Formula, Space group, System, Theory, Remark, Result
"NH2/NH-terminated β-Si3N4(0001) (6.0 and 6.0 nm⁻², respectively)", -, "reaction N-H* + Sn(iPr)(NMe2)3 → N-Sn(iPr)(NMe2)2* + HNMe2 (first ligand exchange), in-plane supercell area of 1.50 nm²", HSE06-D3(BJ)//r2SCAN+rVV10, -, "post-reaction slab LUMO (vs. vacuum, any volatile product removed) -0.84 eV"
"O-terminated TiN(111) (1 ML of O on the sites of the next N layer, with H on one third of the O atoms)", -, "surface O atom (bonded to 3 Ti; accepting an H bond from N; 0.1 Å below the adsorbate-free surface's top heavy atom; one of 3 alike) beside reacted Hf(NMe2)4 (turned into C8H27HfN4 (with H3 from the slab, on O)), at a coverage of 0.62/nm²", r2SCAN+rVV10, an idealized termination; other products may be lower, min. O-Ti bond distance 2.00 angstrom; maximum O–Ti bond length 2.03 angstrom; hydrogen-bond distance to the H of the donor N–H group 1.42 angstrom
zinc selenide, "F-43m, #216", "Zn-site Na at a perfect (undissociated) screw dislocation, b = 1/2⟨110⟩, u = ⟨110⟩, minimum-energy core found, linear defect density of one per 16.0 Å", DFT-r2SCAN, -, "distance between sodium and its closest atom in the bulk, charge -1 2.67 angstrom; net charge on the sodium atom from Löwdin population analysis, for the bulk defect with total charge -1 0.62 e"
Ga_Si defect near the interface of SiO2 with the polar faces of Al0.25Ga0.75N, -, "a-SiO2/Al0.25Ga0.75N(000-1) N-face, interface 2, 1.2 Å into the a-SiO2, site bonded to 1 N and 3 O", DFT-HSE06, one site in one model; includes a wider rearrangement of the stack; involves a charge at which the stack's own anions bond to each other; this method missed its lab check; includes rebonding, mass-weighted displacement ΔQ between charge states +1 and -1 13.3 amu^½ Å
rhodium aluminide, "Pm-3m, #221", "Ni substituting for Al at the (110) antiphase boundary, displacement vector 1/2[1-11], after lateral displacement from the ideal structure", DFT-r2SCAN, -, "nickel Bader net charge at the nearest site to the fault plane 0.08 e; nearest-neighbor distance of Ni on the site nearest the fault plane 2.529 angstrom; Bader charge of Ni far from the fault 0.16 e; distance between Ni and its closest neighboring atom, far from the fault 2.596 angstrom; relaxation volume at a bulk-like site far from the fault plane -2.0 Å3"
gas-phase dissociative ionization e⁻ + BMe2(NC4H8) → BMe2 + NC4H8⁺ (rearranged) + 2 e⁻, -, ligand: pyrrolidino, r2SCAN-D4//ωB97X-D3(BJ), not checked against measurements, thermochemical threshold at 0 K 10.31 eV
"one Nb atom on suspended single-layer 1T-SnS2 with a closest-spaced pair of V_S, one per face", -, -, r2SCAN+rVV10, not checked against measurements; a trap on the path costs more to leave, through-plane migration barrier across the sheet from the landing site 1.64 eV
Ta substitutionals on Si sites at the (131) TB in C54 TiSi2, -, "2.74 solute atoms per nm², with a the shortest axis and c the longest", DFT-r2SCAN, -, minimum Ta–Si separation 2.52 angstrom; minimum Ta–Ti separation 2.83 angstrom; Bader charge of the Ta solute 0.70 e; change in grain boundary normal expansion with respect to the clean boundary 0.19 angstrom
Pt-for-Nb substitution in amorphous NbN, -, avg. over sites, DFT-r2SCAN, not checked against measurements; a learned potential made the glass; some hops don't start from their lowest state; some hops end in hardly any well; sites were chosen for an easy hop of the host's atom, vacancy-mediated migration barrier into an adjacent Nb vacancy 0.83 eV
amorphous In-Zn oxide (In:Zn = 2:1), -, "In atom (bonded to 5 O; 3.75 Å from the defect) at an O vacancy holding two H (charge +2; as one H on metal and a hydroxyl; the missing O was bonded to 3 In and 1 Zn; nearest metals In at 2.1 Å, In at 2.1 Å, In at 2.6 Å, Zn at 2.9 Å and In at 3.2 Å)", HSE06 on r2SCAN geometries, "such values missed their lab check, which had only other elements; a learned potential made the glass", ¹¹⁵In NMR quadrupolar coupling parameter C_Q -114 MHz
low-density amorphous InGaZnO4 (5.53 g/cm³), -, "O atom (bonded to 2 Ga and 1 Zn; 2.56 Å from the defect) at an O vacancy holding two H (charge 0; as two H on metals; the missing O was bonded to 3 In and 1 Ga; nearest metals Ga at 1.9 Å, In at 2.3 Å, In at 2.4 Å, In at 2.8 Å and Zn at 3.3 Å)", DFT-r2SCAN, such values missed their lab check; a learned potential made the glass; includes a lasting rearrangement of the glass, electric quadrupole coupling constant C_Q of the O-17 nucleus 5.28 MHz; η (EFG) 0.62
zinc blende aluminum arsenide, "F-43m, #216", "Mn_Al, lowest-energy configuration for each charge state", DD-r2SCAN, not checked against measurements, lowest eigenvalue of the elastic dipole tensor in charge state 0 (positive for lattice expansion) -2.6 eV; intermediate eigenvalue of the elastic dipole tensor in charge state 0 (positive for lattice expansion) 4.0 eV; largest principal value of the elastic dipole tensor in charge state 0 (positive for lattice expansion) 4.0 eV
Ga-Zn-O in the amorphous phase (Ga:Zn at. ratio 5:1), -, "Ga atom (bonded to 5 O; 2.08 Å from the defect) at an O vacancy with one H 3.9 Å away (charge -1; as H on metal; the missing O was bonded to 2 Ga and 2 Zn; the metals nearest to the vacant site are Ga at 1.4 Å, Ga at 1.7 Å, Ga at 2.1 Å, Ga at 3.0 Å and Ga at 3.6 Å)", DFT-r2SCAN, "not checked against measurements; a learned potential made the glass; metals trap two of the electrons; without the cell's charged background, about 0.2 eV higher per unit of positive charge; with the core hole its sign may differ", "initial-state contribution to the Ga 1s binding energy shift from the average over Ga atoms in the defect-free film -0.17 eV; Ga 1s binding energy shift in the initial-state approximation, relative to the same atom without the defect -0.27 eV"
Mo-for-Si substitution at the commensurate interface of tetragonal MoSi2(110) with two-layer graphene, -, "0.71 nm² per antisite atom, surface-cell ratio 4:13, rotation angle 13.9°, 2.1% and 1.8% strain applied to graphene", r2SCAN+rVV10, "not checked against measurements; an idealized interface, with no sites tried inside the graphene", free-surface segregation energy from a substitutional site in bulk MoSi2 (negative if bound) (antisite atom on the graphene fracture surface) 3.20 eV
sulfur substituting for cobalt at the coincidence interface between Si-terminated CoSi2(111) and Si-terminated 3C-SiC(111), -, "solute substitution for Co at a distance of 1.9 Å from the interface plane, one solute per 1.10 nm², 9:13 surface-cell coincidence, 13.9° rotation, strain on SiC 1.5% and 1.5%", DFT-r2SCAN, "not checked against measurements; an idealized interface, with no sites tried inside the SiC", E_seg relative to a substitutional site in bulk CoSi2 (negative if bound) -0.42 eV
zinc-blende GaP, F-43m, "Zn on Ga's site next to interstitial H, charge -1, spin 1/2, about Cs symmetry, nucleus: Ga with 4 P at 2.36 Å, 3.89 Å from the atom with the most spin", PBEsol on HSE06 geometries, this charge is never the stable one, site spin magnetisation (Voronoi-cell integration) 0.021 electrons
Nb on Mo's site beside Cl on S's site in free-standing monolayer 2H-MoS2, -, -, rev-vdW-DF2, "a lower bound, as the guest's own compounds aren't counted; not checked against measurements", "ΔEf(q = 0) at the Mo-rich limit, with μ_Nb set by Nb(bcc) and μ_Cl by Cl2(g) -2.22 eV; ΔEf(q = 0) at the S-rich limit, with μ_Nb set by Nb(bcc) and μ_Cl by Cl2(g) -3.55 eV"
a shorted capacitor of wurtzite Al0.67Sc0.33N (0001) between Pt(111) electrodes, -, "8 cation planes thick, ordered alloy with zigzag chains of the rarer cation, fcc Pt strained to fit the film, abrupt single-domain model, polarized from bottom to top, with one added H atom in the layer of cation plane 4 from the bottom, one per 55 Å², neutral cell, planes counted from the interface that the polarization points away from", r2SCAN+rVV10, not checked against measurements, "layer-projected DOS at the Fermi energy, cation layer 7 0.0082 per eV per cation; layer-projected DOS at the Fermi energy, cation layer 8 0.017 per eV per cation"
hydrogenated a-SiC containing 42 atom % H (Si40C44H60 supercell), -, "reaction Si-CH3 + HBr → Si-Br + CH4 of one molecule with one Si-CH3 bond, one site picked for a low TS, d(Si–C) = 1.88 Å, CN(attacked Si) = 4 C, CN(leaving C) = 3 H + 1 Si, angles to the bond at C = 106°, 108°, 120°", r2SCAN+rVV10, "barely checked against measurements; the glass is a bond-switching model; probably about 0.2 eV too low, to judge by coupled cluster on molecules", E(TS) − E(free molecule) − E(empty glass) 1.28 eV; reaction barrier measured from the molecule's most stable state beside the bond 0.70 eV
the reaction N2H4* → NH2NH* + H* on Ir(111) precovered with 2.9 PF3 per nm², -, 1.03 nm² cell, harmonic transition-state theory on optB88-vdW//rev-vdW-DF2, the same calculation in rev-vdW-DF2 missed its lab check on clean surfaces' barriers; any barrier to entering the layer is left out, "log10 of the probability of reaction per impinging gas molecule at 300 °C, provided the layer does not block it 0.0"
aqueous Al-N scission with H3PO4 as the etching species (AlF2(H2O)-NHAl(OH)2(H2O) cluster for AlN), -, "microsolvated by 3 extra waters, 1 mol/L etchant, metal binds the entering ligand first", LC-ωPBE-D3(BJ)/SMD//B3LYP-D4, "this method missed its lab check; no saddle was found, so a constrained structure stands in for it; includes the metal's uptake of water; the metal may hold too few waters; forms with a further bridge, which can be much lower, were left out", ΔG‡(TS2) with respect to the separated reactants for Al–N bond scission at 25 °C 9.4 kJ/mol
the reaction Cu(Me-amd)* → Cu* + Me-amd* on Al-terminated θ-CuAl2(001) precovered with 15.7 Al per nm², -, "1.46 nm² cell, Me-amd: N,N'-dimethylacetamidinate", rev-vdW-DF2, this method missed its lab check on clean surfaces' barriers, transition-state energy relative to the gas-phase reactant -4.38 eV
trimolybdenum silicide, "Pm-3n, #223", "Au solute, chemical potentials bounded by the elemental phases or spontaneous vacancy formation, competing compounds not considered", PBEsol on r2SCAN geometries, not checked against measurements, "equilibrium activation energy for diffusion by the interstitial mechanism, relative to its most stable site (Mo-rich limit) 8.22 eV; equilibrium activation energy for diffusion by the interstitial mechanism, relative to its most stable site (Si-rich limit) 6.74 eV"
baddeleyite (zirconia), -, "(Ge_Zr–Mg_Zr) defect complex, lowest-energy configuration for each charge state", DFT-HSE06, not checked against measurements, "relaxation volume for q = -2, EF at the VBM -2.4 Å3; relaxation volume ΔV_rel of the -2 charge state, Fermi energy at the conduction band edge -1.3 Å3; sensitivity of the defect formation energy to biaxial tensile strain in the (001) plane, charge state -2, electron chemical potential at the VBM 95 meV/%; formation energy change per unit tensile strain under [100] uniaxial stress, q = -2, EF at the valence band maximum -58 meV/%"
rhombohedral BaTiO3, R3m, "Zr on Ti's site, in the growth that favours it most, with chemical potentials relative to the elements of -1.22 eV for Zr and -0.29 eV for Ti", r2SCAN with HSE06 band edges, not checked against measurements, "E_f(q = 0, EF = E_VBM) 0.10 eV; midgap formation energy 0.10 eV"
the reaction SiH3N(CH3)2* → SiH2N(CH3)2* + H* on Si-terminated NbSi2(10-12) precovered with 13.7 Si per nm², -, 1.53 nm² cell, rev-vdW-DF2, "this method missed its lab check on clean surfaces' barriers; the layer has a lower arrangement that the search missed; the barrier may be too high, as the path starts above the reactants' lowest state; it binds differently on the clean surface", "ΔEa,app (covered − clean), with gas-phase reference states 1.59 eV"
CH2C on Al-terminated D0₂₃-ZrAl3(110), -, -, r2SCAN+rVV10//rev-vdW-DF2, the same calculation in rev-vdW-DF2 missed its lab check, "formation energy (reference species: CH4(g), H2(g)) 2.55 eV"
α-Al2O3, R-3c, "C on Al's site next to Ca on Al's site, charge 0, atom: Ca with 6 O at 2.06 to 2.32 Å and 1 C at 2.99 Å, part of the defect", PBEsol ΔSCF on r2SCAN geometries, "such values missed their lab check, which had only other elements", Ca 2p core-level shift with respect to Ca_Al in the -1 charge state 0.88 eV
a-SiO2 with 4.1 surface OH sites per nm², -, "band of the umbrella of CH3 bonded to O (2 modes per cell) at the reacting site after the step O-H* + O-Hf(OMe)3* → (O)2Hf(OMe)2* + MeOH (earlier: Hf(OMe)4 monomer binds at O-H and loses OMe as MeOH), in-plane cell area of 1.5 nm²", r2SCAN+rVV10, "such values missed their lab check in r2SCAN+rVV10; one small patch, and a learned potential made the glass; the product may have lower forms", min. harmonic freq. in the band 1468 cm-1; ν̃_harm of the band's highest-wavenumber component 1474 cm-1
substitutional Hf on the Si site near the Si(001) surface covered with HfO2, -, "0.4 Å on the HfO2 side of interface 2, the lower Si(001)/HfO2 interface, site bonded to 2 O, 2 Si", DFT-HSE06, one site in one model; one charge is only metastable; the glass itself may hold the carrier; includes a wider rearrangement of the stack; this method missed its lab check; includes rebonding, "vertical (Franck–Condon) transition level from charge state -1 to 0, above EV of Si 1.07 eV; reorganization energy in the final charge state, q = -1 → 0 0.63 eV; mass-weighted displacement ΔQ between charge states 0 and -1 17.8 amu^½ Å"
wurtzite aluminum nitride, "P63mc, #186", "(Ge_Al–Li_Al) defect complex, charge 0, spin 1/2, about Cs symmetry, nucleus: Al with 4 N at 1.87 to 1.91 Å, 1.89 Å from the atom with the most spin, mean of 2 alike", r2SCAN on HSE06 geometries, -, aluminum-27 nuclear quadrupole coupling eQV_zz/h 5.24 MHz; site spin magnetisation (Voronoi-cell integration) -0.005 electrons
zirconium nitride, "Fm-3m, #225", under [110] uniaxial compressive stress, DFT-r2SCAN, -, transverse strain along [001] at 12% compressive strain 0.7 %; transverse strain along [001] at 14% compressive strain 0.8 %; transverse strain along [001] at 16% compressive strain 0.5 %; transverse strain along [001] at 18% compressive strain 0.2 %; transverse strain along [001] at 20% compressive strain -0.2 %